Computed values

Q: What does r2SCAN+rVV10 give for the band of the rock of CH3 bonded to C (mixed with the C-C stretch of CH2 bonded to C and Si; skeletal bend at Si bonded to C, two Cl and O; the lower in wavenumber of 2 such; one mode per cell) at the reacting site after the step O-H* + Si(nPr)Cl3 → O-Si(nPr)Cl2* + HCl on Q³ α-cristobalite SiO2(101) surface (4.9 SiOH nm⁻²) (1.6 nm² cell) (remark: the product may have lower forms)?
A: The contribution of the assigned motion to the band is 31 %.

Task: estimate the r2SCAN+rVV10 result for the band of the umbrella of CH3 bonded to N (mixed with the antisymmetric deformation of CH3 bonded to Si; 2 modes per cell) at the reacting site after the step SiMe3(NMe2) → SiMe3* + NMe2* on bare p(2x2) Si(100) slab with buckled Si–Si dimers (1.2 nm² cell) (remark: the product may have lower forms).
Answer: contribution of the assigned motion to the band 71 %